Simulation summary

MnCuAu₂ intermetallic (Fm-3m)
functional: DFT (r2SCAN)
interband part of Im ε(ω) at a photon energy of 3 eV: 11
interband part of Im ε(ω) at a photon energy of 5 eV: 4.4

WRhPt3 (C2/c)
functional: DFT (r2SCAN)
electric field gradient Vzz at W: 8.89 ×10²¹ V/m²
EFG asymmetry parameter η at the W site: 0.78
electric field gradient Vzz at Rh: -4.00 ×10²¹ V/m²
EFG asymmetry parameter η at the Rh site: 0.45

YAg3Ni4O12 (Im-3)
functional: DFT (r2SCAN)
mean combined spin moment of each Ni atom and the polarization it induces: 1 Bohr magnetons

RbSb₃Se₅ (P2₁/c)
functional: r2SCAN+rVV10
average Bader charge of Rb: 0.82 e
average Bader charge of Sb: 0.95 e
average Bader charge of Se: -0.73 e